Q: What does B3LYP-D4/C-PCM give for the transition state in the aqueous cleavage of the Si-O bond of Si(CH3)3-OSi(OH)3 (a cluster model of a silylated oxide or low-k film) by HF with HCl (3 further explicit waters, etchant at 1 mol/L, its parts already together, direct path with no adduct; at this point: Si-F forms, Si-O breaks and 2 H transfers)?
A: The Si–O_LG distance (LG: leaving group) is 1.945 Å, the abs(ν_imag) is 267 1/cm, the forming Si–F bond distance is 2.137 Å and the ∠(forming bond, bond to LG) is 174 °.